Simulation summary

Formula & System & Functional & Remark & Result \\
\hline
an N dangling bond (backed by three Ga) near the interface of Si3N4 on GaN(1-100) & 1.1 Å into the GaN from interface 2 & HSE & one site in one model; this method failed its lab check on Si and SiC & transition level above valence band of GaN (0/-1) 1.56 eV; transition level below conduction band of GaN (0/-1) 1.65 eV; transition level above valence band of amorphous Si3N4 (0/-1) 0.55 eV; transition level below conduction band of amorphous Si3N4 (0/-1) 3.89 eV \\
vacant O site near the interface of SiO$_2$ on both polar faces of GaN & depth 2.5 Å in a-SiO$_2$ from interface 1 with the Ga face (0001) of GaN & r²SCAN & one site in one model; a metastable level in HSE06; the same calculation in HSE06 missed its lab check & transition level above valence band of GaN (+1/0) 0.35 eV \\